crystal	case	functional	remark	stretching force constant between Na and C (the nearest C) [eV/Å²]	stretching force constant between Na and C (the 2nd to 4th nearest C) [eV/Å²]
diamond (C)	Na_C center, q = +1, 2 unpaired spins	DFT-PBEsol	its small supercell probably lowers the symmetry; rough, as its spin state depends on the k-points; sensitive to a small gap between the defect's levels	17.2	16.0